Compound & Theory & Remark & Energy of reaction with all species adsorbed separately [eV] \\
\hline
Mo(321): cyclo[CH$_2$CH$_2$CH$_2$CH$_2$CH$_2$CH]* → cyclo[CH$_2$CH$_2$CH$_2$CH$_2$CHCH]* + H* & RPBE//rev-vdW-DF2 & not checked against measurements & -0.25 \\